Calculated properties

LaZnGe (P63/mmc) by r2SCAN meta-GGA => Zn–Ge nearest-neighbor distance 2.46 Å, La–Zn nearest-neighbor distance 3.31 Å
rhombohedral Na₃Tl₃PbCl₈ (R-3m) by r2SCAN+rVV10 => Na–Cl nearest-neighbor distance 2.81 Å, Pb–Cl nearest-neighbor distance 2.88 Å, Tl–Cl nearest-neighbor distance 3.18 Å
Tl3PaI2Cl6 (C2/m) by r2SCAN+rVV10 => Pa–Cl nearest-neighbor distance 2.53 Å, Tl–Cl nearest-neighbor distance 3.19 Å, Tl–I nearest-neighbor distance 3.37 Å
trigonal Sc₂Pt₃In (P-3m1) by r2SCAN meta-GGA => Sc–Pt nearest-neighbor distance 2.78 Å, Pt–In nearest-neighbor distance 2.80 Å
triclinic Ba₂Mg₇H₁₈ (P-1) by r2SCAN meta-GGA => Mg–H nearest-neighbor distance 1.86 Å, Ba–H nearest-neighbor distance 2.67 Å
monoclinic Cs₂Pd₂UTe₄ (C2/m) by r2SCAN+rVV10 => Pd–Te nearest-neighbor distance 2.67 Å, U–Te nearest-neighbor distance 3.03 Å, Cs–Te nearest-neighbor distance 3.72 Å
CsCo2P2 (I4/mmm) by r2SCAN meta-GGA => Co–P nearest-neighbor distance 2.18 Å, Cs–P nearest-neighbor distance 3.58 Å
orthorhombic MnNpO₄ (Cmmm) by r2SCAN+U => Mn–O nearest-neighbor distance 1.96 Å, Np–O nearest-neighbor distance 1.97 Å
trigonal TlPbUBr₆ (P-31c) by r2SCAN+U => U–Br nearest-neighbor distance 2.93 Å, Pb–Br nearest-neighbor distance 3.04 Å, Tl–Br nearest-neighbor distance 3.34 Å
monoclinic Sr₂InSbP (P2₁/m) by r2SCAN+rVV10 => In–P nearest-neighbor distance 2.50 Å, In–Sb nearest-neighbor distance 2.89 Å, Sr–P nearest-neighbor distance 2.95 Å
Mg2Ni3Si2 (Pmma) by r2SCAN meta-GGA => Ni–Si nearest-neighbor distance 2.26 Å, Mg–Ni nearest-neighbor distance 2.55 Å
trigonal Rb₃AcU₂O₉ (P-3m1) by r2SCAN meta-GGA => U–O nearest-neighbor distance 2.02 Å, Ac–O nearest-neighbor distance 2.47 Å, Rb–O nearest-neighbor distance 3.10 Å
rhombohedral Li₄Pu₃ZrSe₈ (R-3m) by r2SCAN meta-GGA => Zr–Se nearest-neighbor distance 2.76 Å, Li–Se nearest-neighbor distance 2.81 Å, Pu–Se nearest-neighbor distance 2.90 Å
hexagonal TiTaAlC (P-6m2) by r2SCAN meta-GGA => Ti–C nearest-neighbor distance 2.10 Å, Ta–C nearest-neighbor distance 2.18 Å, Ta–Al nearest-neighbor distance 2.85 Å, Ti–Al nearest-neighbor distance 2.86 Å
tetragonal FrTl₂NbS₄ (I-42m) by r2SCAN+rVV10 => Nb–S nearest-neighbor distance 2.29 Å, Tl–S nearest-neighbor distance 3.11 Å, Fr–S nearest-neighbor distance 3.53 Å
orthorhombic NbRuPd (Cmcm) by r2SCAN meta-GGA => smallest palladium–palladium separation d_min 2.68 Å, Nb–Ru nearest-neighbor distance 2.69 Å
orthorhombic Rb₄BaSi₃O₉ (Ama2) by r2SCAN meta-GGA => Si–O nearest-neighbor distance 1.60 Å, Ba–O nearest-neighbor distance 2.59 Å, Rb–O nearest-neighbor distance 2.75 Å
orthorhombic CsNiGaF₆ (Imma) by r2SCAN+U => Ga–F nearest-neighbor distance 1.87 Å, Ni–F nearest-neighbor distance 1.97 Å, Cs–F nearest-neighbor distance 3.03 Å
monoclinic Pd₈SnAs₂ (C2/m) by r2SCAN meta-GGA => Pd–As nearest-neighbor distance 2.42 Å, Pd–Sn nearest-neighbor distance 2.70 Å
tetragonal IrPdGa₂ (P4/mmm) by r2SCAN meta-GGA => Ir–Ga nearest-neighbor distance 2.62 Å, Pd–Ga nearest-neighbor distance 2.70 Å
orthorhombic HfRhCu (Cmcm) by r2SCAN meta-GGA => smallest copper–copper separation d_min 2.52 Å, Rh–Cu nearest-neighbor distance 2.61 Å, Hf–Rh nearest-neighbor distance 2.70 Å
monoclinic LuCr₄Cm₃O₁₂ (Pm) by r2SCAN+U => Cr–O nearest-neighbor distance 1.97 Å, Lu–O nearest-neighbor distance 2.20 Å, Cm–O nearest-neighbor distance 2.30 Å
C28H12F4N4O2S2 (P-1) by r2SCAN+rVV10 => C–H nearest-neighbor distance 1.08 Å, C–N nearest-neighbor distance 1.16 Å, C–F nearest-neighbor distance 1.33 Å, C–O nearest-neighbor distance 1.34 Å, smallest carbon–carbon separation d_min 1.36 Å, C–S nearest-neighbor distance 1.73 Å
Ta2RuPt (P4/mmm) by r2SCAN meta-GGA => Ta–Pt nearest-neighbor distance 2.80 Å, Ta–Ru nearest-neighbor distance 2.80 Å